Task: estimate the r2SCAN result for Zr6Co2Ag (Immm).
Answer: Fermi-level density of states 0.83 per eV per atom

Task: estimate the r2SCAN result for Pd5Au6Zn (Immm).
Answer: Fermi-level density of states 0.31 per eV per atom

Task: estimate the r2SCAN result for Ba₃LaAg₄ (#123).
Answer: Fermi-level density of states 0.96 per eV per atom

Task: estimate the r2SCAN result for CaLaNi₂Al₄ (#38).
Answer: Fermi-level density of states 0.59 per eV per atom

Task: estimate the r2SCAN result for Mg₈CuZn₂ (#12).
Answer: Fermi-level density of states 0.29 per eV per atom

Task: estimate the r2SCAN result for SrCuZnGe₂ (#119).
Answer: Fermi-level density of states 0.22 per eV per atom

Q: What does r2SCAN give for Mg₂Ga₅ (#12)?
A: The Fermi-level density of states is 0.32 per eV per atom.

Q: What does r2SCAN give for FeNi6Al3 (P21/m)?
A: The Fermi-level density of states is 0.59 per eV per atom.

Q: What does r2SCAN give for Ir2CuB2 (I4/mmm)?
A: The Fermi-level density of states is 0.30 per eV per atom.

Task: estimate the r2SCAN+rVV10 result for CaAgBi (P63/mmc).
Answer: Fermi-level density of states 0.039 per eV per atom

Task: estimate the r2SCAN result for Mg3IrGa3Ge2 (P-62m).
Answer: Fermi-level density of states 0.38 per eV per atom

Task: estimate the r2SCAN+rVV10 result for La3SnAs (Pnma).
Answer: Fermi-level density of states 0.67 per eV per atom